Ga substituting for Ta in amorphous Ta75Si25, mean over sites / RPBE on r2SCAN geometries (remark: not checked against measurements; a learned potential made the glass; some hops end in hardly any well; only 2 sites gave a value; sites were chosen for an easy hop of the host's atom) / jump barrier into an adjacent tantalum vacancy 0.44 eV / E_a(vacancy hop) − E_a(Ta self-hop), from barrier difference minus vacancy binding 0.07 eV
surface reaction Rh(MeNC(Me)NMe)(CO)2(a) → Rh(CH3NC(CH3)NCH2)(CO)2(a) + H(a) on Rh(111) with a preadsorbed Al density of 11.4 nm⁻², 1.57 nm² cell, Me-amd: N,N'-dimethylacetamidinate / rev-vdW-DF2 (remark: this method missed its lab check on clean surfaces' barriers; the layer has a lower arrangement that the search missed; the surface itself rearranges; the search may have missed a lower arrangement of the layer; it binds differently on the clean surface) / transition-state energy relative to that on the clean surface, both referenced to the gas phase 0.09 eV
clean (110) surface of molybdenum, band of the antisymmetric C-H stretch of CH3 bonded to N (2 modes per cell) at the reacting site before the step NMe2* → MeN=CH2* + H* (earlier: NMe2 is adsorbed alone), 1.1 nm² cell / r2SCAN+rVV10 (remark: such values missed their lab check in r2SCAN+rVV10) / harmonic freq. (intensity-weighted avg.) 3029 cm^-1 / anharmonic frequency (Morse estimate) 2875 cm^-1 / vibrational wavenumber in the harmonic approximation with hydrogen exchanged for deuterium 2246 cm^-1
SiHI2–H bond-breaking step SiH2I2* → SiHI2* + H* on Si-terminated NiSi2(111) with 5.2 CH2CHCH2 nm⁻² preadsorbed, 1.15 nm² cell / harmonic transition-state theory on r2SCAN+rVV10//rev-vdW-DF2 (remark: the same calculation in rev-vdW-DF2 missed its lab check on clean surfaces' barriers; the surface itself rearranges; the layer has a lower arrangement that the search missed; the search may have missed a lower arrangement of the layer; the barrier may be too low, as DFT didn't follow the whole path) / base-10 logarithm of the forward reaction rate constant in s⁻¹ at 200 °C 1.1 / base-10 logarithm of the forward reaction rate constant in s⁻¹ at 300 °C 3.2 / base-10 logarithm of the forward reaction rate constant in s⁻¹ at 400 °C 4.6